Calculated properties

Ta30Ir7Cu3 in Pmmm, compare: mixture by PBEsol against the same mixture relaxed again -> energy in PBEsol above the mixture of its competing phases 31 meV per atom
GeBO$_2$ in C2, #5, compare: mixture by PBEsol against the same mixture relaxed again -> energy in PBEsol above the mixture of its competing phases 108 meV per atom
Ti$_2$NiB$_3$ in Cmcm, #63, compare: mixture by PBEsol against the same mixture -> energy in PBEsol above the mixture of its competing phases 25 meV per atom
Na$_2$BeO$_2$ in Ibam, #72, compare: mixture by PBEsol against the same mixture relaxed again -> energy in PBEsol above the mixture of its competing phases -14 meV per atom
Ni$_2$Be$_3$B in P6$_3$/mmc, #194, compare: mixture by PBEsol against the same mixture -> energy in PBEsol above the mixture of its competing phases 33 meV per atom
Fr$_2$NaInCl$_6$ in Fm$\bar{3}$m, #225, compare: mixture by PBEsol against the same mixture relaxed again -> energy in PBEsol above the mixture of its competing phases -20 meV per atom
Ag$_4$PtSe$_3$ in P2$_1$/c, #14, compare: mixture by PBEsol against the same mixture relaxed again -> energy in PBEsol above the mixture of its competing phases 69 meV per atom
Ba$_3$FeTiN$_4$ in C2/c, #15, compare: mixture by PBEsol against the same mixture relaxed again -> energy in PBEsol above the mixture of its competing phases 3 meV per atom